Computed values

Formula & lab value & Functional & Remark & Spin moment of Sm [μB] \\
\hline
rhombohedral samarium metal & ordered moment 0.1 μB (rhombohedral, for Sm) & vdW-DF2 & 4f moments left out & 0.00 \\